Calculated properties

Compound; Space group; Case; Functional; Total energy per atom referenced to zero strain [meV per atom]; Direction-averaged in-plane stress σ_ip (positive for tension) [GPa]
MoSSe; P-6m2; -0.75% biaxial strain in the (0001) plane; SevenNet-0+D3(BJ) (machine-learned potential); 1.584; -1.833